Computed values

orthorhombic CsUNpO<sub>6</sub> in Imma, no. 74 | r²SCAN+U | maximum local spin magnetic moment μ<sub>spin</sub> within a sphere: 1.82 μB | altermagnetic stabilisation energy, min E<sub>other</sub> − min E<sub>AM</sub>: -0.3 meV per magnetic atom
monoclinic P<sub>2</sub>Se in Cm, no. 8 | HSE06 | theoretical direct band gap: 1.62 eV | theoretical electronic band gap E<sub>g</sub> with SOC included: 1.04 eV
orthorhombic Cs<sub>2</sub>CoAuI<sub>6</sub> in Fmmm, no. 69 | r²SCAN+U+rVV10 | average net Bader charge per Cs atom: 0.84 e | average net Bader charge per Co atom: 0.79 e | average net Bader charge per Au atom: 0.13 e | average net Bader charge per I atom: -0.43 e
trigonal Nb<sub>3</sub>TeI<sub>6</sub>Br in P3m1, no. 156 | r²SCAN+rVV10 | Nb 4d PDOS per atom integrated over occupied states: 4.2 | occupied Nb 4d band centre relative to the VBM: -2.07 eV | Te 5s PDOS per atom integrated over occupied states: 1.8 | occupied Te 5s band centre relative to the VBM: -10.86 eV | Te 5p PDOS per atom integrated over occupied states: 4.1 | occupied Te 5p band centre relative to the VBM: -2.47 eV
triclinic MnFe<sub>3</sub>Cr<sub>2</sub>(PO<sub>4</sub>)<sub>6</sub> in P1, no. 1 | r²SCAN+U | valence band edge splitting ΔE<sub>v</sub> between spin channels: 0.73 eV | absolute difference between majority- and minority-spin CBM energies: 0.55 eV
monoclinic BaGa<sub>2</sub>TeO<sub>6</sub> in C2/c, no. 15 | r²SCAN | second-order elastic constant C<sub>46</sub>: -4.7 GPa
BaIn2P2 in P2/m | r²SCAN+rVV10 | electron DOS effective mass: 0.27 m0 | N<sub>C</sub> (300 K): 3.5e+18 cm^-3 | energy separation to the next conduction band: 0.04 eV | effective mass of holes: 0.45 m0 | hole density-of-states effective mass: 0.61 m0 | N<sub>V</sub> (300 K): 1.2e+19 cm^-3
tetragonal NaBiWO<sub>4</sub>(SeO<sub>4</sub>) in I-4, no. 82 | r²SCAN + spin-orbit coupling | spin splitting ΔE<sub>VB</sub>: 6 meV | valence-band spin-splitting coefficient α: 0.11 eV Å | spin-splitting energy ΔE (CB): 500 meV
monoclinic Cd<sub>2</sub>MnSbO<sub>6</sub> in C2/m, no. 12 | r²SCAN+U shifted to the HSE06 gap | refractive index in the long-wavelength limit: 2.12 | optical permittivity ε<sub>opt</sub>: 4.48 | index of refraction at 589 nm: 2.19 | double refraction at long wavelengths: 0.170 | 589 nm birefringence: 0.207 | Abbe no.: 17
Bi2Ga2Al2O9 in Pbam | r²SCAN | Bi 6s PDOS per atom integrated over occupied states: 1.7 | occupied Bi 6s band centre relative to the VBM: -7.86 eV | Bi 6p PDOS per atom integrated over occupied states: 1.4 | occupied Bi 6p band centre relative to the VBM: -3.20 eV | Ga 4s PDOS per atom integrated over occupied states: 0.5 | occupied Ga 4s band centre relative to the VBM: -5.77 eV
monoclinic RuNa2Cl6 in P21/c | r²SCAN shifted to the HSE06 gap | RI at 589 nm (vibration direction 12° from a): 1.66 | refractive index at 589 nm at 20° to the c axis: 1.96 | b-axis refractive index at 589 nm: 2.06
La2NiAl10 in I4/mmm | r²SCAN | ħω_p: 3.28 eV | √⟨v_F²⟩: 5.93 ×10⁵ m/s | interconnect figure of merit ρλ: 29.2 ×10⁻¹⁶ Ω m² | lowest free-carrier plasma energy: 2.32 eV | largest principal value of ω<sub>p</sub>: 3.67 eV | resistivity–mean free path product along the best axis: 24.3 ×10⁻¹⁶ Ω m²